DFT results

We ran LC-ωPBE-D3(BJ)/SMD//B3LYP-D4 on the wet-etch step in which NH3 in water breaks the Ti-O bond of the TiO2 cluster model Ti(OH)3-OTi(OH)3 (3 additional explicit H₂O, etchant at 1 mol L⁻¹, path starting with binding of the new group at the metal center) (remark: this method missed its lab check; includes the metal's uptake of water; the metal may hold too few waters; forms with a further bridge, which can be much lower, were left out) and found that its relative Gibbs energy ΔG of the intermediate (bond uncleaved, incoming non-water group bound to the metal, 25 °C, separated reactants as zero) is 2.9 kJ mol⁻¹ and its ΔG(isolated reactants → transition state 2) for cleavage of the Ti–O bond at 25 °C is 32.6 kJ mol⁻¹. When the cleavage of the In–Sb bond by aqueous OH⁻ in the InCl2(H2O)-SbH2 cluster model of InSb (hydrolysis in 1 M etchant with 3 extra explicit solvent waters) is calculated with ωB97M-V/C-PCM//B3LYP-D4 (remark: this method missed its lab check; includes the metal's uptake of water; the metal may hold too few waters), the Gibbs energy of the intermediate relative to the separated reactants, with the bond broken and no new group other than water on the metal, 25 °C is 26.8 kJ mol⁻¹.